DFT results

Crystal, Case, Functional, Remark, Result
gaseous ZrCl2(NMe2)2⁺, "doublet, cation of: dichlorobis(dimethylamido)zirconium", ωB97X-D3(BJ), -, centre-to-ligand Zr–Cl distance 2.320 angstrom; length of the shortest bond between central Zr and ligand N 1.966 angstrom; maximum centre-to-ligand Zr–N distance 2.195 angstrom; ∠Cl–Zr–Cl 121 °; minimum bond angle θ(Cl–Zr–N) 106 °; θ_max(Cl–Zr–N) 113 °
the product complex of the gas-phase ligand exchange ZrCl4 + AlI3 → ZrCl3I + AlClI2, singlet, ωB97X-D3(BJ), -, Zr–Cl distance (bond broken in the reaction) 2.70 angstrom; Zr–Cl Mayer BO (bond cleaved in the reaction) 0.44; Al–I distance (bond broken in the reaction) 4.97 angstrom; Al–I Mayer BO (bond cleaved in the reaction) 0.00; Zr–I distance (bond formed in the reaction) 2.65 angstrom; Mayer bond order (MBO) of the Zr–I bond created during the reaction 1.26
gaseous ZrCl3(OSiMe3), -, PBE0-D3(BJ), -, central-atom-to-ligand Zr-Cl distance 2.342 angstrom; central-atom-to-ligand Zr-O distance 1.872 angstrom; IAO atomic charge at the Zr center 1.38 e; QTAIM atomic charge q(Zr) at the central atom 2.46 e
gaseous ZrClI⁻, "doublet, anion of: chloroiodozirconium", ωB97X-D3(BJ), a ground state's spin is unsure, zirconium–chlorine distance 2.405 angstrom; zirconium–iodine distance 2.750 angstrom; Cl-Zr-I bond angle 179 °